Formula, Case, Theory, Remark, Result
interstitial O in amorphous In-Ga-Zn oxide (In:Ga:Zn = 4:1:1), "at a site where it rests at charge 0 as a peroxide ion, with O bonded to Ga at 1.89 Å, In at 2.26 Å, and O bonded to Zn at 1.98 Å, In at 2.21 Å, Ga at 2.21 Å, Fermi level at the conduction band minimum, against ½O2", DD-PBE0, "a learned potential made the glass; not checked against measurements, and a related check on crystals missed; a single hole may be bound too weakly; one site in one model; includes a lasting rearrangement of the glass", ΔEf (charge -1) -0.27 eV
CNH(ads) on β-Mo₂N(001) (Mo/N-term.), -, r²SCAN+rVV10//rev-vdW-DF2, the same calculation in rev-vdW-DF2 missed its lab check; the program warned about an electronic state, "ΔEf (vs. CH₄(g), NH₃(g), H₂(g)) 1.09 eV"
H2O/2OH defect from one additional water molecule in a-InGaZnO₄ (270 K/ps quench), "at a site beside a void where it rests at charge 0 as two hydroxyls, with O bonded to Zn at 2.12 Å, In at 2.20 Å, In at 2.26 Å, and O bonded to Zn at 1.92 Å, In at 2.10 Å, Fermi level at the conduction band minimum, against water vapour", HSE06 hybrid DFT, "a learned potential made the glass; not checked against measurements, and a related check on crystals missed; without dispersion; one site in one model", ΔEf (charge 0) -1.69 eV
one added water molecule (whole or as two hydroxyls) in amorphous In-Ga oxide (In:Ga = 3:1), "at a site beside a void where it rests at charge 0 as two hydroxyls, with O bonded to Ga at 1.85 Å, In at 2.14 Å, and O bonded to In at 2.13 Å, In at 2.63 Å, Fermi level at the conduction band minimum, against water vapour", HSE06 hybrid DFT, "a learned potential made the glass; not checked against measurements, and a related check on crystals missed; without dispersion; one site in one model", ΔEf (charge 0) -0.86 eV
adsorbed Rh(c-CCHCHCHCH)(CH₂CHCHCH₂) on Rh(111), -, optB88-vdW//rev-vdW-DF2, the same calculation in rev-vdW-DF2 missed its lab check, "formation energy relative to Rh(s), CH₄(g) and H₂(g) 7.80 eV"
interstitial F in amorphous In-Zn-O with an In/Zn atomic ratio of 1/5, "fluoride site in the -1 state, F–cation distances 1.94 Å (Zn) and 2.31 Å (In), EF at the CB edge, ref. ½F₂", HSE06 (relaxed in HSE06), a learned potential made the glass; not checked against measurements; one site in one model, ΔEf (charge -1) -3.35 eV
NH₂(ads) on Mo(110) precovered with cyclopentadienyl (Cp) groups at 2.3 per nm², in-plane cell area 1.75 nm², r²SCAN+rVV10//rev-vdW-DF2, the same calculation in rev-vdW-DF2 missed its lab check on clean surfaces, ΔE_form (ref. NH₃(g) and H₂(g)) -1.17 eV
oxygen vacancy near the interface between Al₂O₃ and As-terminated In₀.₅Ga₀.₅As(001), "5.2 Å into the amorphous Al2O3 from interface 1, the upper As-terminated (001) face of In0.5Ga0.5As against Al2O3, at a site bonded to 3 Al, Fermi level at the VBM of In0.5Ga0.5As, against O2 molecules", r2SCAN meta-GGA, one site in one model; not checked against measurements, "ΔEf, charge state 0 6.73 eV"
SiClF2 adsorbed on Ni/Si-terminated NiSi(111), -, RPBE//rev-vdW-DF2, the same calculation in rev-vdW-DF2 missed its lab check, "formation energy referenced to gas-phase HF, SiH₄, HCl and H₂ -3.44 eV"
AlCp adsorbed on Al-terminated γ-TiAl(110), -, r²SCAN+rVV10//rev-vdW-DF2, the same calculation in rev-vdW-DF2 missed its lab check; the slab's lower magnetic state isn't used, "formation energy (against AlCp(g)) -2.45 eV; formation energy relative to Al(s), CH₄(g) and H₂(g) 5.30 eV"
Ir(211) with adsorbed CH₂C(O)CHCHCHCH, -, r²SCAN+rVV10//rev-vdW-DF2, the same calculation in rev-vdW-DF2 missed its lab check, "ΔEf (vs. CH₄(g), H₂O(g), H₂(g)) 4.63 eV"
TaI adsorbed on Si-terminated TaSi2(10-12), -, optB88-vdW//rev-vdW-DF2, the same calculation in rev-vdW-DF2 missed its lab check, "formation energy relative to Ta(s), HI(g) and H₂(g) -1.74 eV"
Ru(CH3) adsorbed on Ru(0001), -, r²SCAN+rVV10//rev-vdW-DF2, the same calculation in rev-vdW-DF2 missed its lab check, "formation energy relative to Ru(s), CH₄(g) and H₂(g) 1.38 eV"
H2O/2OH defect from one additional water molecule in amorphous In-Ga-Zn-O (cation composition 2:1:3), "at a site beside a void where it rests at charge 0 as two hydroxyls, with O bonded to Zn at 1.97 Å, Zn at 2.08 Å, In at 2.26 Å, and O bonded to Ga at 1.84 Å, Zn at 2.04 Å, Fermi level at the conduction band minimum, against water vapour", HSE06 (relaxed in HSE06), "a learned potential made the glass; not checked against measurements, and a related check on crystals missed; without dispersion; one site in one model", ΔEf (charge 0) -0.76 eV
CNH/t-MoSi₂(112) (Si-terminated), -, rev-vdW-DF2, this method missed its lab check, "ΔEf (vs. CH₄(g), NH₃(g), H₂(g)) 1.92 eV"
Al(C2H5)3I adsorbed on Al/Sc-terminated Al3Sc(111), -, optB88-vdW//rev-vdW-DF2, the same calculation in rev-vdW-DF2 missed its lab check, "E_form using solid Al and CH₄, HI and H₂ gases as references 1.09 eV"
SiH₂CH₂CHCH₂ on the Si-terminated IrSi(011) surface (axes b < a < c), -, RPBE//rev-vdW-DF2, the same calculation in rev-vdW-DF2 missed its lab check, "ΔEf (vs. CH₄(g), SiH₄(g), H₂(g)) 2.23 eV"
interstitial O in amorphous In-Ga-Zn-O with an In:Ga:Zn atomic ratio of 1:3:2, "at a site where it rests at charge 0 as a peroxide ion, with O bonded to Ga at 1.96 Å, Zn at 2.13 Å, and O bonded to Ga at 1.94 Å, Ga at 2.19 Å, Fermi level at the conduction band minimum, against ½O2", HSE06 hybrid DFT, "a learned potential made the glass; not checked against measurements, and a related check on crystals missed; one site in one model", ΔEf (charge 0) 0.62 eV; ΔEf (charge -2) -1.50 eV
chlorine substituting for oxygen in amorphous indium zinc oxide with In:Zn = 5:1, "O site with O–In bonds of 2.04, 2.11 and 2.15 Å before defect formation, εF at the CBM, μ = ½E(Cl₂) and ½E(O₂)", DD-PBE0, a learned potential made the glass; not checked against measurements; one site in one model, ΔEf (charge +1) 1.05 eV
interstitial F in amorphous In-Ga-Zn-O with an In:Ga:Zn atomic ratio of 3:2:1, "site occupied as fluoride at defect charge -1, F lying 1.93 Å from one Ga and 2.29 and 2.58 Å from two In cations, electron chemical potential at the CBM, ½F₂ reference state", HISS, a learned potential made the glass; not checked against measurements; one site in one model, ΔEf (charge -1) -3.54 eV
an O vacancy near the interface of amorphous Al2O3 on bixbyite In2O3(001), "4.7 Å into the bixbyite In2O3 from interface 1, at a site bonded to 4 In, Fermi level at the VBM of bixbyite In2O3, against O2 molecules", HISS, one site in one model; not checked against measurements, "ΔEf, charge state +2 -2.11 eV; ΔEf, charge state +1 1.20 eV; ΔEf, charge state 0 4.59 eV"
fluorine substituting for oxygen in amorphous gallium zinc oxide with Ga:Zn = 5:1, "O site, d(O–Ga) = 1.80, 1.83 Å and d(O–Zn) = 2.03 Å in the pristine structure, EF = E_CBM, chemical potentials from ½F₂ and ½O₂", DD-PBE0, a learned potential made the glass; not checked against measurements; one site in one model, ΔEf (charge +1) 0.34 eV
SiClF adsorbed on the Si-terminated C54 TiSi₂(111) surface, -, RPBE//rev-vdW-DF2, the same calculation in rev-vdW-DF2 missed its lab check, "formation energy referenced to gas-phase HF, SiH₄, HCl and H₂ -1.71 eV"
cyclic C(O)CCHCHCHCHCHCH adsorbed on the Cu(111) surface, -, r²SCAN+rVV10//rev-vdW-DF2, the same calculation in rev-vdW-DF2 missed its lab check, "ΔEf (vs. H₂O(g), CH₄(g), H₂(g)) 11.49 eV"
O vacancy near the interface of amorphous HfO₂ on single-layer WSe₂, "3.5 Å deep in amorphous HfO₂ from interface 2, site coordinated to 4 Hf, EF = 0 measured from the VBM of 1L WSe₂, molecular O₂ reference", r²SCAN+rVV10, one site in one model; a lower structure may be missing; not checked against measurements, "ΔEf, charge state +2 2.82 eV"
"interstitial H near the SiO₂/Si₀.₅Ge₀.₅(001) interface, with the Si₀.₅Ge₀.₅ strained to Si", "0.4 Å into the amorphous SiO2 from interface 1, bonded to 1 Si at charge +1, bonded to 1 Si at charge -1, Fermi level at the VBM of Si0.5Ge0.5, against H2 molecules", r2SCAN meta-GGA, one site in one model; not checked against measurements, "ΔEf, charge state +1 0.10 eV"
substitutional nitrogen impurity (N_O) in amorphous In-Ga-Zn-O of composition In:Ga:Zn = 1:1:4, "O site originally coordinated by three Zn (1.91, 1.95, 1.96 Å) and one In (2.18 Å), EF at the CBM, referenced to ½N₂ and ½O₂", DD-PBE0, "a learned potential made the glass; not checked against measurements, and a related check on crystals missed; one site in one model", ΔEf (charge +1) 6.48 eV; ΔEf (charge -1) 4.03 eV
WO(C2H4)F3 adsorbed on W(110), -, optB88-vdW//rev-vdW-DF2, the same calculation in rev-vdW-DF2 missed its lab check, "formation energy relative to W(s), CH₄(g), HF(g), H₂O(g) and H₂(g) -3.50 eV"
interstitial H near the a-SiO₂/a-InGaZnO₄ interface (model 2), "d = 0.8 Å from interface 2 into a-InGaZnO₄, bonding: 1 O (q = +1), 1 Ga + 1 In (q = -1), EF = VBM of a-InGaZnO₄, reference: molecular H₂", HSE06 hybrid DFT, one site in one model; not checked against measurements, "ΔEf, charge state +1 -3.40 eV"
Ni(111) with adsorbed CH₃CH₂CH₂C, -, r²SCAN+rVV10//rev-vdW-DF2, the same calculation in rev-vdW-DF2 missed its lab check, ΔE_form (ref. CH₄(g) and H₂(g)) 2.80 eV
interstitial F in amorphous Ga-Zn-O with an Ga/Zn atomic ratio of 1/5, "fluoride site in the -1 state, F bound to 2 Zn (1.93, 1.99 Å), EF at the CB edge, ref. ½F₂", HSE06 hybrid DFT, a learned potential made the glass; not checked against measurements; one site in one model, ΔEf (charge -1) -3.43 eV
Ti(CH2)(CH3)Cp2 adsorbed on N/Ti-terminated TiN(100), -, RPBE//rev-vdW-DF2, the same calculation in rev-vdW-DF2 missed its lab check, "formation energy relative to Ti(s), CH₄(g) and H₂(g) 14.46 eV"